Calculated properties

When an F atom (in F3Si; bonded to Si; one of 3 alike) of reacted SiF4 (split into F3Si (on Si) and F (on Si)) on pristine p(2×2)-reconstructed Si(100) with buckled dimers (coverage 0.85 per nm²) is calculated with r²SCAN+rVV10 (remark: other products may be lower), the interatomic distance between bonded F and Si atoms is 1.58 Å and the z − z(top heavy atom of the adsorbate-free surface) is 2.6 Å.
We ran r²SCAN+rVV10 on a surface F atom (bonded to Si, and to Zr of the adsorbate; level with the adsorbate-free surface's top heavy atom) beside intact adsorbed ZrCl4 on F-covered α-cristobalite SiO2(101) (F coverage = 4.9 nm⁻²) (coverage 0.61 per nm²) and found that its interatomic distance between bonded F and Si atoms is 1.60 Å and its r(F_surf–Zr_ads) is 2.58 Å.